Relaxed structures from a DFT study of SiH3SiH2 adsorbed on Si-terminated tetragonal WSi2(112) precovered with 14.5 Si per nm²

They can include metastable forms and reference structures, such as a clean host or a free molecule. Learned potentials proposed many of the starting structures, and made any amorphous part.

A slab (H5Si80W24), relaxed in rev-vdW-DF2 with the first 48 atoms held:
109
Lattice="12.8777 0 0 -3.2607 9.6582 0 0 0 30" pbc="T T F"
Si 3.079 3.092 6
Si 9.518 3.092 6
Si -0.154 6.311 6
Si 6.285 6.311 6
Si 3.051 9.531 6
Si 9.49 9.531 6
Si 5.51 2.3 6.67
Si 11.949 2.3 6.67
Si 2.276 5.519 6.67
Si 8.715 5.519 6.67
Si -0.957 8.739 6.67
Si 5.482 8.739 6.67
W 1.479 1.485 7.321
W 7.918 1.485 7.321
W 4.685 4.705 7.321
W 11.124 4.705 7.321
W 1.451 7.924 7.321
W 7.89 7.924 7.321
Si 3.887 0.671 7.973
Si 10.326 0.671 7.973
Si 0.654 3.89 7.973
Si 7.093 3.89 7.973
Si 3.86 7.109 7.973
Si 10.299 7.109 7.973
Si 3.085 3.098 8.643
Si 9.524 3.098 8.643
Si -0.148 6.317 8.643
Si 6.29 6.317 8.643
Si 3.057 9.537 8.643
Si 9.496 9.537 8.643
W 5.493 2.283 9.294
W 11.932 2.283 9.294
W 2.26 5.503 9.294
W 8.699 5.503 9.294
W -0.973 8.722 9.294
W 5.465 8.722 9.294
Si 1.462 1.468 9.946
Si 7.901 1.468 9.946
Si 4.668 4.688 9.946
Si 11.107 4.688 9.946
Si 1.435 7.907 9.946
Si 7.874 7.907 9.946
Si 3.893 0.676 10.616
Si 10.332 0.676 10.616
Si 0.66 3.896 10.616
Si 7.099 3.896 10.616
Si 3.866 7.115 10.616
Si 10.304 7.115 10.616
W 3.087 3.096 11.322
W 9.513 3.089 11.265
W -0.163 6.322 11.297
W 6.285 6.319 11.329
W 3.05 9.511 11.291
W 9.494 9.53 11.25
Si 5.505 2.266 11.885
Si 11.917 2.279 11.901
Si 2.256 5.502 11.918
Si 8.715 5.51 11.898
Si -1.004 8.722 11.919
Si 5.47 8.713 11.91
Si 1.463 1.467 12.623
Si 7.953 8.001 12.553
Si 7.925 1.461 12.672
Si 4.664 4.691 12.653
Si 11.106 4.696 12.667
Si 1.422 7.935 12.697
W 3.909 0.709 13.23
W 10.355 0.698 13.238
W 0.643 3.896 13.179
W 7.121 3.873 13.179
W 3.838 7.115 13.319
W 10.306 7.119 13.314
Si 9.541 3.123 13.849
Si 6.313 6.209 13.919
Si -0.198 6.326 13.89
Si 3.025 9.539 13.903
Si 2.947 3.021 13.997
Si -0.516 1.898 14.418
Si 5.408 2.535 14.473
Si 8.702 5.467 14.489
Si 2.071 5.66 14.507
Si -1.188 9.048 14.511
Si 5.408 9.017 14.476
Si 8.641 8.646 14.842
Si -0.432 4.141 15.645
Si 4.771 6.072 15.725
Si 4.602 0.426 15.789
Si 9.585 1.498 15.791
Si 7.665 3.232 15.775
Si 10.834 6.015 15.779
Si 3.35 8.017 15.992
Si 3.853 3.89 16.146
Si 7.108 7.176 16.09
Si 0.151 0.549 16.261
Si 1.688 4.824 16.698
Si -0.558 7.607 16.789
Si 2.379 0.198 16.924
Si 5.571 2.364 16.929
Si 8.603 5.344 16.89
Si 5.463 8.948 16.862
Si 11.561 2.308 16.996
Si 1.673 7.064 17.399
H 5.145 6.261 18.836
Si 2.404 7.733 19.535
H 2.803 9.176 19.511
Si 4.214 6.309 20.007
H 3.678 4.932 20.235
H 1.316 7.55 20.547
H 4.979 6.743 21.215

A slab (H5Si80W24), relaxed in rev-vdW-DF2 with the first 48 atoms held:
109
Lattice="12.8777 0 0 -3.2607 9.6582 0 0 0 30" pbc="T T F"
Si 3.079 3.092 6
Si 9.518 3.092 6
Si -0.154 6.311 6
Si 6.285 6.311 6
Si 3.051 9.531 6
Si 9.49 9.531 6
Si 5.51 2.3 6.67
Si 11.949 2.3 6.67
Si 2.276 5.519 6.67
Si 8.715 5.519 6.67
Si -0.957 8.739 6.67
Si 5.482 8.739 6.67
W 1.479 1.485 7.321
W 7.918 1.485 7.321
W 4.685 4.705 7.321
W 11.124 4.705 7.321
W 1.451 7.924 7.321
W 7.89 7.924 7.321
Si 3.887 0.671 7.973
Si 10.326 0.671 7.973
Si 0.654 3.89 7.973
Si 7.093 3.89 7.973
Si 3.86 7.109 7.973
Si 10.299 7.109 7.973
Si 3.085 3.098 8.643
Si 9.524 3.098 8.643
Si -0.148 6.317 8.643
Si 6.29 6.317 8.643
Si 3.057 9.537 8.643
Si 9.496 9.537 8.643
W 5.493 2.283 9.294
W 11.932 2.283 9.294
W 2.26 5.503 9.294
W 8.699 5.503 9.294
W -0.973 8.722 9.294
W 5.465 8.722 9.294
Si 1.462 1.468 9.946
Si 7.901 1.468 9.946
Si 4.668 4.688 9.946
Si 11.107 4.688 9.946
Si 1.435 7.907 9.946
Si 7.874 7.907 9.946
Si 3.893 0.676 10.616
Si 10.332 0.676 10.616
Si 0.66 3.896 10.616
Si 7.099 3.896 10.616
Si 3.866 7.115 10.616
Si 10.304 7.115 10.616
W 9.487 9.535 11.24
W 3.087 3.09 11.331
W 9.515 3.084 11.26
W -0.161 6.324 11.287
W 6.283 6.315 11.333
W 3.041 9.515 11.307
Si 5.506 2.255 11.893
Si 11.922 2.284 11.906
Si 2.262 5.498 11.925
Si 8.713 5.505 11.887
Si -1.028 8.745 11.927
Si 5.468 8.712 11.919
Si 1.441 1.472 12.581
Si 4.693 4.71 12.63
Si 11.101 4.684 12.649
Si 7.947 8.001 12.558
Si 7.926 1.459 12.675
Si 1.428 7.933 12.673
W 10.354 0.702 13.232
W 0.648 3.918 13.213
W 7.136 3.866 13.188
W 3.864 0.697 13.275
W 3.844 7.115 13.314
W 10.308 7.099 13.26
Si 9.56 3.121 13.846
Si -0.222 6.277 13.821
Si 6.337 6.231 13.932
Si 3.006 9.506 13.934
Si 2.966 3.061 13.966
Si -0.515 1.848 14.429
Si 5.443 2.547 14.483
Si 8.704 5.505 14.483
Si -0.974 8.667 14.536
Si 5.372 9.067 14.488
Si 2.009 5.827 14.592
Si 8.788 8.724 14.784
Si 2.681 1.295 15.627
Si -0.535 4.082 15.627
Si 4.796 5.991 15.702
Si 9.662 1.459 15.793
Si 7.769 3.276 15.787
Si 10.817 6.024 15.816
Si 4.9 0.395 16.003
Si 3.844 3.826 16.141
Si 7.194 7.232 16.051
Si 3.482 7.915 16.07
Si 0.425 0.59 16.204
Si 1.59 4.566 16.745
Si -0.642 7.79 16.732
Si 5.692 2.476 16.945
Si 8.636 5.382 16.91
Si 1.53 6.849 16.933
Si 5.549 8.953 16.889
Si 11.666 2.214 17.011
H 2.24 2.073 18.584
Si -1.409 8.536 18.831
H 9.974 8.461 18.895
Si 2.65 0.977 19.519
H 4.143 0.931 19.563
H -0.87 7.525 19.806
H 2.136 1.304 20.884

A slab (H5Si80W24), relaxed in rev-vdW-DF2 with the first 48 atoms held:
109
Lattice="12.8777 0 0 -3.2607 9.6582 0 0 0 30" pbc="T T F"
Si 3.079 3.092 6
Si 9.518 3.092 6
Si -0.154 6.311 6
Si 6.285 6.311 6
Si 3.051 9.531 6
Si 9.49 9.531 6
Si 5.51 2.3 6.67
Si 11.949 2.3 6.67
Si 2.276 5.519 6.67
Si 8.715 5.519 6.67
Si -0.957 8.739 6.67
Si 5.482 8.739 6.67
W 1.479 1.485 7.321
W 7.918 1.485 7.321
W 4.685 4.705 7.321
W 11.124 4.705 7.321
W 1.451 7.924 7.321
W 7.89 7.924 7.321
Si 3.887 0.671 7.973
Si 10.326 0.671 7.973
Si 0.654 3.89 7.973
Si 7.093 3.89 7.973
Si 3.86 7.109 7.973
Si 10.299 7.109 7.973
Si 3.085 3.098 8.643
Si 9.524 3.098 8.643
Si -0.148 6.317 8.643
Si 6.29 6.317 8.643
Si 3.057 9.537 8.643
Si 9.496 9.537 8.643
W 5.493 2.283 9.294
W 11.932 2.283 9.294
W 2.26 5.503 9.294
W 8.699 5.503 9.294
W -0.973 8.722 9.294
W 5.465 8.722 9.294
Si 1.462 1.468 9.946
Si 7.901 1.468 9.946
Si 4.668 4.688 9.946
Si 11.107 4.688 9.946
Si 1.435 7.907 9.946
Si 7.874 7.907 9.946
Si 3.893 0.676 10.616
Si 10.332 0.676 10.616
Si 0.66 3.896 10.616
Si 7.099 3.896 10.616
Si 3.866 7.115 10.616
Si 10.304 7.115 10.616
W 3.087 3.097 11.322
W 9.513 3.088 11.264
W -0.163 6.323 11.299
W 6.285 6.319 11.329
W 3.05 9.511 11.292
W 9.494 9.53 11.25
Si 5.506 2.265 11.884
Si 11.917 2.28 11.901
Si 2.256 5.503 11.918
Si 8.715 5.509 11.897
Si -1.004 8.722 11.92
Si 5.47 8.713 11.91
Si 1.463 1.469 12.623
Si 7.953 8 12.552
Si 7.925 1.461 12.673
Si 4.665 4.69 12.651
Si 11.106 4.696 12.667
Si 1.423 7.936 12.698
W 3.909 0.711 13.229
W 10.357 0.697 13.238
W 0.643 3.898 13.18
W 7.121 3.872 13.178
W 3.838 7.115 13.32
W 10.303 7.116 13.311
Si 9.542 3.123 13.848
Si 6.309 6.209 13.919
Si -0.199 6.329 13.895
Si 3.023 9.54 13.908
Si 2.949 3.024 13.996
Si -0.515 1.898 14.417
Si 5.408 2.536 14.471
Si 8.693 5.471 14.487
Si 2.075 5.656 14.511
Si 5.412 9.015 14.478
Si -1.195 9.058 14.51
Si 8.643 8.642 14.842
Si -0.434 4.136 15.644
Si 4.767 6.074 15.725
Si 4.585 0.428 15.788
Si 9.589 1.497 15.789
Si 7.666 3.229 15.771
Si 10.823 5.997 15.772
Si 3.36 8.032 16.001
Si 3.852 3.89 16.148
Si 7.109 7.174 16.09
Si 0.161 0.543 16.254
Si 1.685 4.823 16.708
Si -0.545 7.585 16.727
Si 2.378 0.171 16.942
Si 5.569 2.361 16.923
Si 8.6 5.34 16.89
Si 5.47 8.951 16.868
Si 11.569 2.3 16.995
Si 1.678 7.071 17.385
Si 1.912 7.872 19.583
H 1.674 9.352 19.591
H -1.056 6.915 20.099
H 3.282 7.596 20.12
H 0.587 5.266 20.779
Si 0.258 6.723 20.787
H 0.138 7.191 22.2

A slab (H5Si80W24), relaxed in rev-vdW-DF2 with the first 48 atoms held:
109
Lattice="12.8777 0 0 -3.2607 9.6582 0 0 0 30" pbc="T T F"
Si 3.079 3.092 6
Si 9.518 3.092 6
Si -0.154 6.311 6
Si 6.285 6.311 6
Si 3.051 9.531 6
Si 9.49 9.531 6
Si 5.51 2.3 6.67
Si 11.949 2.3 6.67
Si 2.276 5.519 6.67
Si 8.715 5.519 6.67
Si -0.957 8.739 6.67
Si 5.482 8.739 6.67
W 1.479 1.485 7.321
W 7.918 1.485 7.321
W 4.685 4.705 7.321
W 11.124 4.705 7.321
W 1.451 7.924 7.321
W 7.89 7.924 7.321
Si 3.887 0.671 7.973
Si 10.326 0.671 7.973
Si 0.654 3.89 7.973
Si 7.093 3.89 7.973
Si 3.86 7.109 7.973
Si 10.299 7.109 7.973
Si 3.085 3.098 8.643
Si 9.524 3.098 8.643
Si -0.148 6.317 8.643
Si 6.29 6.317 8.643
Si 3.057 9.537 8.643
Si 9.496 9.537 8.643
W 5.493 2.283 9.294
W 11.932 2.283 9.294
W 2.26 5.503 9.294
W 8.699 5.503 9.294
W -0.973 8.722 9.294
W 5.465 8.722 9.294
Si 1.462 1.468 9.946
Si 7.901 1.468 9.946
Si 4.668 4.688 9.946
Si 11.107 4.688 9.946
Si 1.435 7.907 9.946
Si 7.874 7.907 9.946
Si 3.893 0.676 10.616
Si 10.332 0.676 10.616
Si 0.66 3.896 10.616
Si 7.099 3.896 10.616
Si 3.866 7.115 10.616
Si 10.304 7.115 10.616
W 9.487 9.535 11.24
W 3.086 3.091 11.329
W 9.515 3.085 11.261
W -0.161 6.324 11.287
W 6.283 6.315 11.335
W 3.042 9.514 11.307
Si 5.507 2.255 11.892
Si 11.922 2.284 11.906
Si 2.262 5.498 11.923
Si 8.713 5.505 11.889
Si -1.029 8.745 11.925
Si 5.468 8.711 11.919
Si 1.441 1.472 12.58
Si 4.694 4.709 12.629
Si 7.949 8.001 12.56
Si 7.926 1.458 12.675
Si 11.101 4.686 12.651
Si 1.429 7.931 12.673
W 10.356 0.703 13.234
W 0.647 3.919 13.212
W 7.136 3.864 13.189
W 3.863 0.698 13.268
W 3.845 7.113 13.314
W 10.309 7.1 13.263
Si 9.56 3.119 13.848
Si -0.22 6.276 13.825
Si 6.341 6.228 13.935
Si 3.006 9.504 13.935
Si 2.967 3.064 13.963
Si -0.512 1.85 14.432
Si 5.441 2.544 14.483
Si 8.714 5.495 14.484
Si -0.962 8.667 14.529
Si 5.373 9.065 14.487
Si 2.014 5.81 14.588
Si 8.793 8.728 14.785
Si 2.683 1.297 15.616
Si -0.533 4.091 15.629
Si 4.796 5.983 15.699
Si 9.663 1.455 15.795
Si 7.767 3.268 15.79
Si 10.819 6.044 15.834
Si 4.895 0.39 15.994
Si 7.197 7.231 16.047
Si 3.837 3.818 16.144
Si 3.492 7.911 16.067
Si 0.429 0.594 16.213
Si -0.625 7.818 16.736
Si 1.587 4.562 16.76
Si 5.686 2.466 16.949
Si 8.633 5.376 16.907
Si 1.532 6.847 16.905
Si 5.554 8.947 16.889
Si 11.668 2.219 17.009
H 8.508 8.58 18.419
H 2.431 0.601 18.813
Si -1.172 8.8 18.815
Si 9.493 8.434 19.533
H -0.263 8.146 19.82
H 9.387 7.049 20.084
H 9.148 9.415 20.607

A slab (H5Si80W24), relaxed in rev-vdW-DF2 with the first 48 atoms held:
109
Lattice="12.8777 0 0 -3.2607 9.6582 0 0 0 30" pbc="T T F"
Si 3.079 3.092 6
Si 9.518 3.092 6
Si -0.154 6.311 6
Si 6.285 6.311 6
Si 3.051 9.531 6
Si 9.49 9.531 6
Si 5.51 2.3 6.67
Si 11.949 2.3 6.67
Si 2.276 5.519 6.67
Si 8.715 5.519 6.67
Si -0.957 8.739 6.67
Si 5.482 8.739 6.67
W 1.479 1.485 7.321
W 7.918 1.485 7.321
W 4.685 4.705 7.321
W 11.124 4.705 7.321
W 1.451 7.924 7.321
W 7.89 7.924 7.321
Si 3.887 0.671 7.973
Si 10.326 0.671 7.973
Si 0.654 3.89 7.973
Si 7.093 3.89 7.973
Si 3.86 7.109 7.973
Si 10.299 7.109 7.973
Si 3.085 3.098 8.643
Si 9.524 3.098 8.643
Si -0.148 6.317 8.643
Si 6.29 6.317 8.643
Si 3.057 9.537 8.643
Si 9.496 9.537 8.643
W 5.493 2.283 9.294
W 11.932 2.283 9.294
W 2.26 5.503 9.294
W 8.699 5.503 9.294
W -0.973 8.722 9.294
W 5.465 8.722 9.294
Si 1.462 1.468 9.946
Si 7.901 1.468 9.946
Si 4.668 4.688 9.946
Si 11.107 4.688 9.946
Si 1.435 7.907 9.946
Si 7.874 7.907 9.946
Si 3.893 0.676 10.616
Si 10.332 0.676 10.616
Si 0.66 3.896 10.616
Si 7.099 3.896 10.616
Si 3.866 7.115 10.616
Si 10.304 7.115 10.616
W 3.087 3.096 11.321
W 9.513 3.089 11.264
W -0.164 6.323 11.296
W 6.285 6.319 11.33
W 3.05 9.512 11.291
W 9.494 9.53 11.251
Si 5.506 2.265 11.883
Si 11.916 2.279 11.901
Si 2.256 5.502 11.918
Si 8.715 5.511 11.897
Si -1.005 8.723 11.918
Si 5.47 8.713 11.912
Si 1.464 1.466 12.624
Si 7.952 8.001 12.555
Si 7.925 1.462 12.672
Si 4.664 4.69 12.652
Si 11.106 4.696 12.666
Si 1.423 7.935 12.697
W 3.911 0.709 13.233
W 10.355 0.698 13.24
W 0.642 3.897 13.177
W 7.123 3.874 13.177
W 3.836 7.115 13.321
W 10.307 7.118 13.315
Si 9.542 3.123 13.848
Si 6.311 6.209 13.921
Si -0.2 6.325 13.89
Si 3.023 9.535 13.906
Si 2.945 3.021 13.992
Si -0.51 1.892 14.416
Si 5.4 2.55 14.464
Si 8.701 5.468 14.488
Si 2.068 5.665 14.506
Si -1.17 9.029 14.514
Si 5.4 9.025 14.482
Si 8.644 8.645 14.844
Si -0.443 4.132 15.64
Si 4.764 6.087 15.727
Si 4.608 0.435 15.795
Si 9.588 1.498 15.794
Si 7.671 3.234 15.768
Si 10.833 6.011 15.781
Si 3.338 8.033 16.032
Si 3.852 3.901 16.138
Si 7.11 7.172 16.09
Si 0.153 0.548 16.26
Si 1.679 4.809 16.686
Si -0.543 7.587 16.795
Si 2.383 0.179 16.919
Si 5.571 2.386 16.907
Si 8.605 5.34 16.889
Si 5.468 8.948 16.87
Si 11.562 2.304 17.002
Si 1.681 7.03 17.436
H 6.672 0.825 19.568
H 4.239 0.86 19.648
Si 2.16 7.559 19.682
H 3.485 6.941 20.012
Si 5.467 0.193 20.182
H 1.109 6.884 20.511
H 5.513 0.39 21.663

A slab (Si78W24), relaxed in rev-vdW-DF2 with the first 48 atoms held:
102
Lattice="12.8777 0 0 -3.2607 9.6582 0 0 0 30" pbc="T T F"
Si 3.079 3.092 6
Si 9.518 3.092 6
Si -0.154 6.311 6
Si 6.285 6.311 6
Si 3.051 9.531 6
Si 9.49 9.531 6
Si 5.51 2.3 6.67
Si 11.949 2.3 6.67
Si 2.276 5.519 6.67
Si 8.715 5.519 6.67
Si -0.957 8.739 6.67
Si 5.482 8.739 6.67
W 1.479 1.485 7.321
W 7.918 1.485 7.321
W 4.685 4.705 7.321
W 11.124 4.705 7.321
W 1.451 7.924 7.321
W 7.89 7.924 7.321
Si 3.887 0.671 7.973
Si 10.326 0.671 7.973
Si 0.654 3.89 7.973
Si 7.093 3.89 7.973
Si 3.86 7.109 7.973
Si 10.299 7.109 7.973
Si 3.085 3.098 8.643
Si 9.524 3.098 8.643
Si -0.148 6.317 8.643
Si 6.29 6.317 8.643
Si 3.057 9.537 8.643
Si 9.496 9.537 8.643
W 5.493 2.283 9.294
W 11.932 2.283 9.294
W 2.26 5.503 9.294
W 8.699 5.503 9.294
W -0.973 8.722 9.294
W 5.465 8.722 9.294
Si 1.462 1.468 9.946
Si 7.901 1.468 9.946
Si 4.668 4.688 9.946
Si 11.107 4.688 9.946
Si 1.435 7.907 9.946
Si 7.874 7.907 9.946
Si 3.893 0.676 10.616
Si 10.332 0.676 10.616
Si 0.66 3.896 10.616
Si 7.099 3.896 10.616
Si 3.866 7.115 10.616
Si 10.304 7.115 10.616
W 9.487 9.531 11.236
W 3.085 3.093 11.331
W 9.516 3.084 11.259
W -0.158 6.323 11.274
W 6.281 6.318 11.335
W 3.045 9.515 11.306
Si 5.512 2.258 11.897
Si 11.926 2.279 11.914
Si 2.258 5.501 11.918
Si 8.715 5.508 11.891
Si -1.03 8.748 11.933
Si 5.47 8.713 11.921
Si 1.438 1.463 12.597
Si 4.695 4.712 12.626
Si 11.102 4.68 12.647
Si 7.954 7.994 12.567
Si 7.928 1.46 12.683
Si 1.422 7.932 12.679
W 10.364 0.702 13.232
W 0.648 3.911 13.199
W 7.142 3.873 13.189
W 10.321 7.097 13.247
W 3.871 0.709 13.255
W 3.835 7.116 13.32
Si -0.203 6.252 13.812
Si 9.565 3.118 13.85
Si 6.338 6.226 13.947
Si 3.014 9.519 13.934
Si 2.974 3.075 13.976
Si -0.5 1.839 14.466
Si 5.436 2.58 14.486
Si 8.748 5.497 14.487
Si -0.822 8.56 14.531
Si 5.385 9.058 14.487
Si 2.068 5.704 14.581
Si 8.839 8.757 14.77
Si 2.676 1.248 15.594
Si -0.476 4.12 15.653
Si 4.782 6.012 15.716
Si 9.668 1.468 15.801
Si 7.776 3.295 15.792
Si -2.033 6.095 15.839
Si 4.926 0.452 15.977
Si 7.205 7.252 16.035
Si 3.435 7.933 16.059
Si 3.806 3.849 16.173
Si 0.471 0.532 16.31
Si 1.322 7.01 16.748
Si 1.588 4.718 16.823
Si 8.652 5.399 16.908
Si -0.86 8.046 16.888
Si 5.534 8.956 16.883
Si 11.702 2.216 16.982
Si 5.694 2.513 16.951
